DFT results

| Crystal | Symmetry | Theory | Remark | Result |
|---|---|---|---|---|
| Hg<sub>2</sub>ZnF<sub>8</sub> | P-1, no. 2 | DFT-HSE06 | - | calculated band gap energy E<sub>g</sub> of the free-standing monolayer 1.99 eV |
| Mn<sub>2</sub>VS<sub>6</sub> | C2/m, no. 12 | r2SCAN+rVV10 | - | calculated band gap energy E<sub>g</sub> of the free-standing monolayer 0.00 eV |
| PtV<sub>2</sub>Te<sub>6</sub> | C2/m, no. 12 | r2SCAN+rVV10 | - | calculated band gap energy E<sub>g</sub> of the free-standing monolayer 0.00 eV |
| SiNF | Pmn2<sub>1</sub>, no. 31 | r2SCAN+rVV10 | - | calculated band gap energy E<sub>g</sub> of the free-standing monolayer 5.98 eV |
| GeF4 | I4/mmm | DFT-HSE06 | - | calculated band gap energy E<sub>g</sub> of the free-standing monolayer 7.27 eV |
| CdI<sub>2</sub> | P-3m1, no. 164 | DFT-HSE06 | - | calculated band gap energy E<sub>g</sub> of the free-standing monolayer 3.44 eV |
| GaGeAsS | P3m1, no. 156 | DFT-HSE06 | - | calculated band gap energy E<sub>g</sub> of the free-standing monolayer 2.27 eV |
| Sn<sub>2</sub>SeS<sub>3</sub> | Cm, no. 8 | DFT-HSE06 | - | calculated band gap energy E<sub>g</sub> of the free-standing monolayer 1.89 eV |
| BiSe2 | C2/m | r2SCAN+rVV10 | - | calculated band gap energy E<sub>g</sub> of the free-standing monolayer 1.47 eV; calculated E<sub>g</sub>,dir (monolayer) 1.64 eV; calculated E<sub>g</sub> (monolayer, with SOC) 1.06 eV |
| Mn(PF<sub>6</sub>)<sub>2</sub> | P-1, no. 2 | DFT-HSE06 | - | calculated band gap energy E<sub>g</sub> of the free-standing monolayer 7.37 eV |
| Ba4PdAs | P2/m | r2SCAN+rVV10 | - | calculated band gap energy E<sub>g</sub> of the free-standing monolayer 0.00 eV |
| Ac<sub>2</sub>SiI<sub>2</sub> | R-3m, no. 166 | DFT-HSE06 | - | calculated band gap energy E<sub>g</sub> of the free-standing monolayer 0.85 eV |
| NiGeS3 | Amm2 | DFT-HSE06 | - | calculated band gap energy E<sub>g</sub> of the free-standing monolayer 2.10 eV |
| Sr<sub>2</sub>O(OH)<sub>2</sub> | P-3m1, no. 164 | DFT-HSE06 | - | calculated band gap energy E<sub>g</sub> of the free-standing monolayer 4.39 eV |
| Li2SnCl6 | P-31m | DFT-HSE06 | - | calculated band gap energy E<sub>g</sub> of the free-standing monolayer 4.79 eV |
| AmSI | R-3m, no. 166 | DFT-HSE06 | - | calculated band gap energy E<sub>g</sub> of the free-standing monolayer 1.80 eV |
| ZnGeF<sub>4</sub> | C2/c, no. 15 | DFT-HSE06 | - | calculated band gap energy E<sub>g</sub> of the free-standing monolayer 5.12 eV |
| MgGa<sub>2</sub>Br<sub>2</sub>Cl<sub>6</sub> | P-3, no. 147 | r2SCAN+rVV10 | The exfoliation energy lies outside the usual range, so it may be wrong | calculated band gap energy E<sub>g</sub> of the free-standing monolayer 4.42 eV |
| NiO<sub>2</sub> | P-3m1, no. 164 | DFT-HSE06 | - | calculated band gap energy E<sub>g</sub> of the free-standing monolayer 3.24 eV |
| C<sub>4</sub>H<sub>6</sub>DyFO<sub>6</sub> | C2/m, no. 12 | DFT-HSE06 | 4f levels left out | calculated band gap energy E<sub>g</sub> of the free-standing monolayer 6.59 eV |
| Zn(H<sub>2</sub>PO<sub>4</sub>)<sub>2</sub>·2H<sub>2</sub>O | P2<sub>1</sub>/c, no. 14 | DFT-HSE06 | - | calculated band gap energy E<sub>g</sub> of the free-standing monolayer 6.77 eV |
| HgReO<sub>4</sub> | P2<sub>1</sub>/c, no. 14 | DFT-HSE06 | - | calculated band gap energy E<sub>g</sub> of the free-standing monolayer 4.12 eV |
| AgMoCl4 | C2/c | r2SCAN+U+rVV10 | - | calculated band gap energy E<sub>g</sub> of the free-standing monolayer 3.12 eV; calculated E<sub>g</sub>,dir (monolayer) 3.19 eV |
| PuI<sub>3</sub> | Cmcm, no. 63 | DFT-HSE06 | - | calculated band gap energy E<sub>g</sub> of the free-standing monolayer 2.20 eV |
| Sr(BF<sub>4</sub>)<sub>2</sub> | P-3m1, no. 164 | r2SCAN+rVV10 | - | calculated band gap energy E<sub>g</sub> of the free-standing monolayer 8.49 eV |
| MgIn<sub>2</sub>Se<sub>4</sub> | R-3m, no. 166 | r2SCAN+rVV10 | - | calculated band gap energy E<sub>g</sub> of the free-standing monolayer 1.23 eV; calculated E<sub>g</sub>,dir (monolayer) 1.24 eV |
| monoclinic GaSnIBr₄ | C2/m | r2SCAN+rVV10 | - | calculated band gap energy E<sub>g</sub> of the free-standing monolayer 2.91 eV; calculated E<sub>g</sub>,dir (monolayer) 2.91 eV; calculated E<sub>g</sub> (monolayer, with SOC) 2.84 eV |
| YUSe<sub>4</sub> | C2/m, no. 12 | DFT-HSE06 | - | calculated band gap energy E<sub>g</sub> of the free-standing monolayer 1.79 eV |
| Sc<sub>2</sub>IBr<sub>3</sub> | C2/m, no. 12 | DFT-HSE06 | - | calculated band gap energy E<sub>g</sub> of the free-standing monolayer 0.72 eV |
| triclinic Au₂RuF₈ | P-1 | r2SCAN+rVV10 | - | calculated band gap energy E<sub>g</sub> of the free-standing monolayer 0.24 eV; calculated E<sub>g</sub> (monolayer, with SOC) 0.17 eV |
| HgCdTe<sub>2</sub> | Pbcn, no. 60 | DFT-HSE06 | - | calculated band gap energy E<sub>g</sub> of the free-standing monolayer 2.22 eV |
| SrSe2F10 | C2/c | DFT-HSE06 | - | calculated band gap energy E<sub>g</sub> of the free-standing monolayer 6.65 eV |